DFT results

Calculations on the barium calcium magnesium nitride Ba<sub>2</sub>CaMgN<sub>8</sub> (space group C2, #5) with PET-OMat-S (machine-learned potential) yield a maximum zone-centre vibrational frequency of the computational cell of 1565 cm⁻¹.

Calculations on the barium copper palladium oxide BaCu<sub>2</sub>PdO<sub>4</sub> (space group Ama2, #40) with MACE-MPA-0 (machine-learned potential) yield a maximum zone-centre vibrational frequency of the computational cell of 499.7 cm⁻¹.

With BEEF-vdW, we obtain for LaYSi2O7 (space group C2) a maximum zone-centre vibrational frequency of the computational cell of 969.9 cm⁻¹.

With SG4, we obtain for KNa2GaH6 (space group Fm-3m) a maximum zone-centre vibrational frequency of the computational cell of 1608 cm⁻¹.

Calculations on MnRe<sub>3</sub>Au<sub>4</sub>Ga<sub>8</sub> intermetallic (space group Fmm2, #42) with MACE-MPA-0 (machine-learned potential) yield a maximum zone-centre vibrational frequency of the computational cell of 216.8 cm⁻¹ and a mixing enthalpy with respect to Pmma MnAuGa<sub>2</sub> and Pmma ReAuGa<sub>2</sub> of -5.686 meV atom⁻¹.

With PBEsol, we obtain for YRhZnCd3 (space group R3m) a maximum zone-centre vibrational frequency of the computational cell of 280.1 cm⁻¹ and a mixing enthalpy with respect to F-43m YRhZn<sub>4</sub> and F-43m YRhCd<sub>4</sub> of 27.57 meV atom⁻¹.

With MACE-MPA-0 (machine-learned potential), we obtain for BaPbCa<sub>2</sub>SbBiS (space group I4mm, #107) a maximum zone-centre vibrational frequency of the computational cell of 321.2 cm⁻¹.

With MACE-MPA-0 (machine-learned potential), we obtain for the magnesium nickel telluride Mg<sub>2</sub>NiTe<sub>3</sub> (space group P6<sub>3</sub>22, #182) (remark: not the ground state) a maximum zone-centre vibrational frequency of the computational cell of 252.6 cm⁻¹.